{"compound": "C6H10N4O6", "space_group": "C2/c", "method": "r2SCAN+rVV10", "C 2p orbital occupancy per atom": 2.8, "occupied C 2p band center relative to the valence band maximum [eV]": -4.21, "H 1s orbital occupancy per atom": 0.5, "occupied H 1s band center relative to the valence band maximum [eV]": -6.37, "O 2p orbital occupancy per atom": 4.5, "occupied O 2p band center relative to the valence band maximum [eV]": -2.98}
{"compound": "CdRhTb4", "space_group": "F-43m, cubic", "method": "r²SCAN", "Tb 5d orbital occupancy per atom": 2.2, "E_F-referenced center of mass of the occupied Tb 5d partial DOS [eV]": -1.51, "Rh 4d orbital occupancy per atom": 8.4, "E_F-referenced center of mass of the occupied Rh 4d partial DOS [eV]": -2.75, "Cd 4d orbital occupancy per atom": 9.9, "E_F-referenced center of mass of the occupied Cd 4d partial DOS [eV]": -8.83}
{"compound": "Pb4Cs3F12", "space_group": "Im-3m, cubic", "method": "r²SCAN", "F 2p orbital occupancy per atom": 5.7, "E_F-referenced center of mass of the occupied F 2p partial DOS [eV]": -3.33}
{"compound": "La2Sc3Ge4", "space_group": "P21/c", "method": "r²SCAN", "Ge 4s orbital occupancy per atom": 1.4, "E_F-referenced center of mass of the occupied Ge 4s partial DOS [eV]": -8.25, "Ge 4p orbital occupancy per atom": 3.1, "E_F-referenced center of mass of the occupied Ge 4p partial DOS [eV]": -2.14}
{"compound": "La2NiRu", "space_group": "Amm2", "method": "r²SCAN", "La 5d orbital occupancy per atom": 2.2, "E_F-referenced center of mass of the occupied La 5d partial DOS [eV]": -1.87, "La 4f orbital occupancy per atom": 0.2, "E_F-referenced center of mass of the occupied La 4f partial DOS [eV]": -1.35, "Ni 3d orbital occupancy per atom": 8.8, "E_F-referenced center of mass of the occupied Ni 3d partial DOS [eV]": -1.73}
{"compound": "Ga3Pt4La2Sb", "space_group": "P-4m2, tetragonal", "method": "r²SCAN", "Ga 4s orbital occupancy per atom": 1.2, "E_F-referenced center of mass of the occupied Ga 4s partial DOS [eV]": -6.90, "Ga 4p orbital occupancy per atom": 2.1, "E_F-referenced center of mass of the occupied Ga 4p partial DOS [eV]": -3.36, "Sb 5s orbital occupancy per atom": 1.5, "E_F-referenced center of mass of the occupied Sb 5s partial DOS [eV]": -10.43}
{"compound": "ZrFeI6", "space_group": "P-31m, trigonal", "method": "r2SCAN+U+rVV10", "Fe 3d orbital occupancy per atom": 6.3, "occupied Fe 3d band center relative to the valence band maximum [eV]": -4.33, "Zr 4d orbital occupancy per atom": 2.7, "I 5p orbital occupancy per atom": 5.3, "occupied I 5p band center relative to the valence band maximum [eV]": -1.82}
{"compound": "AgC5O3NH4S", "space_group": "C2, monoclinic", "method": "r2SCAN+rVV10", "N 2p orbital occupancy per atom": 3.6, "occupied N 2p band center relative to the valence band maximum [eV]": -5.35, "H 1s orbital occupancy per atom": 0.7, "occupied H 1s band center relative to the valence band maximum [eV]": -6.61, "S 3p orbital occupancy per atom": 1.3, "occupied S 3p band center relative to the valence band maximum [eV]": -6.93}
{"compound": "In2Sb3", "space_group": "R-3m, rhombohedral", "method": "r2SCAN+rVV10", "In 5s orbital occupancy per atom": 1.4, "E_F-referenced center of mass of the occupied In 5s partial DOS [eV]": -4.83, "In 5p orbital occupancy per atom": 1.7, "Sb 5s orbital occupancy per atom": 1.6, "E_F-referenced center of mass of the occupied Sb 5s partial DOS [eV]": -9.24, "Sb 5p orbital occupancy per atom": 3.3}
{"compound": "Sn2AuPdLa", "space_group": "P2_1/m, monoclinic", "method": "r²SCAN", "Au 5d orbital occupancy per atom": 9.6, "E_F-referenced center of mass of the occupied Au 5d partial DOS [eV]": -5.30, "Sn 5s orbital occupancy per atom": 1.5, "E_F-referenced center of mass of the occupied Sn 5s partial DOS [eV]": -7.58, "Sn 5p orbital occupancy per atom": 2.8, "E_F-referenced center of mass of the occupied Sn 5p partial DOS [eV]": -3.10}
{"compound": "In2Pt3Sc", "space_group": "Cmmm, orthorhombic", "method": "r²SCAN", "Sc 3d orbital occupancy per atom": 1.8, "E_F-referenced center of mass of the occupied Sc 3d partial DOS [eV]": -3.18, "Pt 5d orbital occupancy per atom": 9.0, "E_F-referenced center of mass of the occupied Pt 5d partial DOS [eV]": -3.69, "In 5s orbital occupancy per atom": 1.1, "E_F-referenced center of mass of the occupied In 5s partial DOS [eV]": -6.93}
{"compound": "LaNiO2(O2)", "space_group": "P-1", "method": "r2SCAN+U", "O 2p orbital occupancy per atom": 4.6, "occupied O 2p band center relative to the valence band maximum [eV]": -3.13}
{"compound": "InPb2Tl2Br7", "space_group": "Imm2, orthorhombic", "method": "r2SCAN+rVV10", "In 5s orbital occupancy per atom": 2.0, "occupied In 5s band center relative to the valence band maximum [eV]": -2.14, "In 5p orbital occupancy per atom": 0.7, "Br 4p orbital occupancy per atom": 5.4, "occupied Br 4p band center relative to the valence band maximum [eV]": -1.96}
{"compound": "NbCoBa2O6", "space_group": "I4/mmm, tetragonal", "method": "r2SCAN+U", "O 2p orbital occupancy per atom": 5.1, "occupied O 2p band center relative to the valence band maximum [eV]": -1.95}
{"compound": "Cr5Ir6Si", "space_group": "Immm", "method": "r²SCAN", "Cr 3d orbital occupancy per atom": 4.9, "E_F-referenced center of mass of the occupied Cr 3d partial DOS [eV]": -2.21, "Ir 5d orbital occupancy per atom": 8.0, "E_F-referenced center of mass of the occupied Ir 5d partial DOS [eV]": -3.41, "Si 3p orbital occupancy per atom": 2.9, "E_F-referenced center of mass of the occupied Si 3p partial DOS [eV]": -5.29}
{"compound": "Ga2NiY", "space_group": "Cmmm, orthorhombic", "method": "r²SCAN", "Y 4d orbital occupancy per atom": 2.0, "E_F-referenced center of mass of the occupied Y 4d partial DOS [eV]": -2.30, "Ni 3d orbital occupancy per atom": 8.8, "E_F-referenced center of mass of the occupied Ni 3d partial DOS [eV]": -2.05, "Ga 4s orbital occupancy per atom": 1.1, "E_F-referenced center of mass of the occupied Ga 4s partial DOS [eV]": -6.79}
{"compound": "Ba3IrO7", "space_group": "P4/mbm", "method": "r²SCAN", "Ba 5p orbital occupancy per atom": 5.9, "E_F-referenced center of mass of the occupied Ba 5p partial DOS [eV]": -11.10, "Ir 5d orbital occupancy per atom": 5.7, "E_F-referenced center of mass of the occupied Ir 5d partial DOS [eV]": -6.44, "O 2p orbital occupancy per atom": 5.0, "E_F-referenced center of mass of the occupied O 2p partial DOS [eV]": -2.44}
{"compound": "Sn3SrSe4", "space_group": "Pm, monoclinic", "method": "r2SCAN+rVV10", "Sn 5s orbital occupancy per atom": 1.8, "occupied Sn 5s band center relative to the valence band maximum [eV]": -6.15, "Sn 5p orbital occupancy per atom": 1.9, "Se 4p orbital occupancy per atom": 4.7, "occupied Se 4p band center relative to the valence band maximum [eV]": -2.89}
{"compound": "Bi2Pb6Po2S7", "space_group": "R-3m, rhombohedral", "method": "r2SCAN+rVV10", "Pb 6s orbital occupancy per atom": 1.9, "occupied Pb 6s band center relative to the valence band maximum [eV]": -7.38, "Pb 6p orbital occupancy per atom": 1.5, "Bi 6s orbital occupancy per atom": 2.0, "occupied Bi 6s band center relative to the valence band maximum [eV]": -10.57, "Bi 6p orbital occupancy per atom": 2.5}
{"compound": "C16H28Mg3N2O24", "space_group": "P-1, triclinic", "method": "r2SCAN+rVV10", "N 2p orbital occupancy per atom": 3.6, "occupied N 2p band center relative to the valence band maximum [eV]": -3.61, "H 1s orbital occupancy per atom": 0.4, "occupied H 1s band center relative to the valence band maximum [eV]": -6.41, "C 2p orbital occupancy per atom": 2.4, "occupied C 2p band center relative to the valence band maximum [eV]": -4.91}
{"compound": "C8H12Cl6N6O2Sn", "space_group": "P-1", "method": "r2SCAN+rVV10", "Sn 5s orbital occupancy per atom": 1.0, "occupied Sn 5s band center relative to the valence band maximum [eV]": -8.19, "Sn 5p orbital occupancy per atom": 1.1, "occupied Sn 5p band center relative to the valence band maximum [eV]": -3.43, "C 2p orbital occupancy per atom": 2.3, "occupied C 2p band center relative to the valence band maximum [eV]": -5.57}
{"compound": "MnSbTe", "space_group": "P3m1, trigonal", "method": "r2SCAN+rVV10", "Te 5s orbital occupancy per atom": 1.9, "E_F-referenced center of mass of the occupied Te 5s partial DOS [eV]": -11.48, "Te 5p orbital occupancy per atom": 4.4, "E_F-referenced center of mass of the occupied Te 5p partial DOS [eV]": -3.11}
{"compound": "TiK2PoS2", "space_group": "Cmcm, orthorhombic", "method": "r2SCAN+rVV10", "K 3p orbital occupancy per atom": 6.0, "occupied K 3p band center relative to the valence band maximum [eV]": -14.09, "Ti 3d orbital occupancy per atom": 2.7, "occupied Ti 3d band center relative to the valence band maximum [eV]": -2.69, "Po 6p orbital occupancy per atom": 4.8, "occupied Po 6p band center relative to the valence band maximum [eV]": -1.39}
{"compound": "GaZn2Ba6", "space_group": "Immm, orthorhombic", "method": "r²SCAN", "Ba 5p orbital occupancy per atom": 6.0, "E_F-referenced center of mass of the occupied Ba 5p partial DOS [eV]": -14.44, "Zn 3d orbital occupancy per atom": 10, "E_F-referenced center of mass of the occupied Zn 3d partial DOS [eV]": -7.27, "Ga 4s orbital occupancy per atom": 1.8, "E_F-referenced center of mass of the occupied Ga 4s partial DOS [eV]": -5.37}
{"compound": "Al4NiSc2Si2", "space_group": "I4/mmm, tetragonal", "method": "r²SCAN", "Si 3p orbital occupancy per atom": 3.1, "E_F-referenced center of mass of the occupied Si 3p partial DOS [eV]": -3.42}
{"compound": "Al2Au4Sc3", "space_group": "C2/m, monoclinic", "method": "r²SCAN", "Sc 3d orbital occupancy per atom": 1.8, "E_F-referenced center of mass of the occupied Sc 3d partial DOS [eV]": -2.25, "Au 5d orbital occupancy per atom": 9.6, "E_F-referenced center of mass of the occupied Au 5d partial DOS [eV]": -5.35, "Al 3p orbital occupancy per atom": 2.7, "E_F-referenced center of mass of the occupied Al 3p partial DOS [eV]": -3.21}
{"compound": "CdHgRb2Br6", "space_group": "C2/m, monoclinic", "method": "r2SCAN+rVV10", "Br 4p orbital occupancy per atom": 5.6, "occupied Br 4p band center relative to the valence band maximum [eV]": -1.48}
{"compound": "Cu2Pd2Sb", "space_group": "R-3m, rhombohedral", "method": "r²SCAN", "Sb 5p orbital occupancy per atom": 3.5, "E_F-referenced center of mass of the occupied Sb 5p partial DOS [eV]": -4.80}
{"compound": "Pd12Bi3Sb", "space_group": "P4/mmm", "method": "r²SCAN", "Pd 4d orbital occupancy per atom": 9.3, "E_F-referenced center of mass of the occupied Pd 4d partial DOS [eV]": -2.97, "Bi 6s orbital occupancy per atom": 1.7, "E_F-referenced center of mass of the occupied Bi 6s partial DOS [eV]": -11.53, "Bi 6p orbital occupancy per atom": 3.0, "E_F-referenced center of mass of the occupied Bi 6p partial DOS [eV]": -4.67}
{"compound": "ZnCoP2O7", "space_group": "P21/c", "method": "r2SCAN+U", "Zn 3d orbital occupancy per atom": 10, "occupied Zn 3d band center relative to the valence band maximum [eV]": -4.46, "Co 3d orbital occupancy per atom": 7.2, "occupied Co 3d band center relative to the valence band maximum [eV]": -2.31, "P 3p orbital occupancy per atom": 1.1, "occupied P 3p band center relative to the valence band maximum [eV]": -6.12}
{"compound": "LiScW2O8 (lithium scandium tungstate)", "space_group": "C2/c, monoclinic", "method": "r²SCAN", "Sc 3d orbital occupancy per atom": 1.1, "occupied Sc 3d band center relative to the valence band maximum [eV]": -2.78, "W 5d orbital occupancy per atom": 3.0, "occupied W 5d band center relative to the valence band maximum [eV]": -3.95, "O 2p orbital occupancy per atom": 4.9, "occupied O 2p band center relative to the valence band maximum [eV]": -2.19}
{"compound": "PtGdSi", "space_group": "I4_1md, tetragonal", "method": "r²SCAN", "Si 3p orbital occupancy per atom": 3.0, "E_F-referenced center of mass of the occupied Si 3p partial DOS [eV]": -3.11}